Computed values

Q: What does r2SCAN ΔSCF on r2SCAN+rVV10 geometries give for a surface Mo atom (bonded to 2 O and 10 Mo, and to N of the adsorbate; 0.9 Å below the adsorbate-free surface's top heavy atom) beside reacted Hf(NEt2)4 (split into C12H30HfN3 (on O) and C4H10N (on Mo)) on O-covered Mo(110) (0.50 ML, threefold sites, 2×1) (coverage 0.55 per nm²) (remark: its lab check passed, but had no case like this; other products may be lower)?
A: The Mo 3d5/2 core-level binding energy relative to E_F (calibrated against one experimental peak) is 228.32 eV, the Mo 3d5/2 binding energy shift relative to the substrate peak is 0.42 eV, the Mo 3d5/2 XPS shift due to initial-state effects, measured from the substrate's own peak is 0.49 eV and the final-state contribution to the Mo 3d5/2 core-level shift relative to the substrate peak is -0.07 eV.

Q: What does PBEsol ΔSCF on r2SCAN+rVV10 geometries give for a Mo atom (in MoO2; bonded to 2 O, and to 2 Ge of the surface) of the adsorbed product of the step MoO2Cl* → MoO2* + Cl* (earlier: MoO2Cl2 dissociates at its bond to Cl) on bare Ge(100), with buckled dimers (p(2×2)) (coverage 0.78 per nm²) (remark: its lab check passed, but had no case like this; its calibration, in a metal, may not carry over; the product may have lower forms; less sure, as electrons probably drifted into a level that the hole pulls down; less sure for a transition metal in a compound)?
A: The Mo 3d5/2 BE (vs. E_vac of the adsorbate-free surface, one-point calibration to experiment) is 233.40 eV.